Mn3Cr3Nb2O16 [P1] by r²SCAN+U → elastic tensor component C<sub>24</sub> -1.0 GPa, elastic tensor component C<sub>25</sub> -2.7 GPa, elastic tensor component C<sub>26</sub> 3.0 GPa, elastic tensor component C<sub>34</sub> -0.2 GPa, elastic tensor component C<sub>35</sub> 3.1 GPa, elastic tensor component C<sub>36</sub> 3.2 GPa
Cu<sub>2</sub>O<sub>10</sub>P<sub>2</sub>U [C2/m] by r2SCAN → elastic tensor component C<sub>46</sub> -18.7 GPa
Hf<sub>4</sub>PdRh [Cmmm] by r2SCAN → elastic tensor component C<sub>44</sub> 72.3 GPa, elastic tensor component C<sub>55</sub> 69.1 GPa, elastic tensor component C<sub>66</sub> 73.8 GPa
As<sub>2</sub>Cr<sub>3</sub>Fe<sub>3</sub>Ge [P-62m] by r2SCAN → elastic tensor component C<sub>11</sub> 174 GPa, elastic tensor component C<sub>12</sub> 48.0 GPa, elastic tensor component C<sub>13</sub> 43.8 GPa, elastic tensor component C<sub>33</sub> 182 GPa, elastic tensor component C<sub>44</sub> 56.4 GPa